Calculated properties

crystal	symmetry	method	shear modulus G [GPa]	Young's modulus (Y) [GPa]
BaCdSbCl	P4/nmm	r²SCAN	17	45